Q: What does r²SCAN give for TiCoSi (P-62m)?
A: The largest atomic magnetic moment is 0.93 Bohr magnetons, the magnetisation μ0M is 0.00 T, the unsigned degree of spin polarisation at EF is 0.00 % and the FM stabilisation energy against the most favourable competing order is -31 meV per magnetic atom.

Q: What does r²SCAN give for TiCo4Ga3 (I4/mmm)?
A: The largest atomic magnetic moment is 0.96 Bohr magnetons, the magnetisation μ0M is 0.00 T, the unsigned degree of spin polarisation at EF is 0.00 % and the FM stabilisation energy against the most favourable competing order is -40 meV per magnetic atom.

Q: What does r2SCAN+rVV10 give for MnGe2Te4 (#166)?
A: The largest atomic magnetic moment is 3.91 Bohr magnetons and the FM stabilisation energy against the most favourable competing order is -11 meV per magnetic atom.

Q: What does r²SCAN give for Mn2ZnC (#194)?
A: The largest atomic magnetic moment is 2.56 Bohr magnetons, the magnetisation μ0M is 0.00 T, the unsigned degree of spin polarisation at EF is 0.00 % and the FM stabilisation energy against the most favourable competing order is -4 meV per magnetic atom.